Calculated properties

When Pb substituting for Ba in Ba2ZnReO6 (Fm-3m) (1 in 8) is calculated with PBEsol, the calculated widest gap in the density of states around EF is 1.999 eV and the calculated energy of the lowest unoccupied state relative to the highest occupied state is 0.000 eV.